Fe5Pt4Ni in Pmmm, (110) surface, 6.5 Å film; HSE06 hybrid DFT; computed band gap: 0.00 eV
Al6CuNiPt2 in P3m1; DFT-LDA (remark: doubtful: it includes the strain energy of another functional's geometry); enthalpy of formation: -0.70 eV per atom
InIr4Sr2Sb3 in P-4m2; HSE06 hybrid DFT; electronic DOS in a window of about ±0.4 eV centered on the Fermi energy: 0.415 states/eV per atom
Mg2SrF6 in P-31m; HSE06 hybrid DFT; lattice constant a: 5.247 Å; unit-cell edge length c: 5.199 Å